DFT results

compound	symmetry	system	theory	result
PtAs2 (platinum arsenide)	#164	(10-11) slab, 7.8 Å thick layer	GGA-PBE	⟨d_NN⟩ 2.520 Å; separation of the film's two opposite outermost atomic planes 5.889 Å; closest atom–atom distance 2.502 Å
Nb2CN(10-10) surface	#166	4.5 Å thick layer	LDA	⟨d_NN⟩ 2.018 Å; separation of the film's two opposite outermost atomic planes 3.554 Å; closest atom–atom distance 1.968 Å
InSb (indium antimonide)	-	(110)-oriented film, t ≈ 14 Å, outermost Sb atoms replaced with P	LDA	⟨d_NN⟩ 2.669 Å; z_max − z_min of the atomic positions 11.20 Å; d_NN between a substituted site and the rest of the film 2.527 Å
Mg3ZnO4	C2/m	(010) surface, 6.0 Å film	GGA-PBEsol	⟨d_NN⟩ 1.993 Å; separation of the film's two opposite outermost atomic planes 4.525 Å; closest atom–atom distance 1.978 Å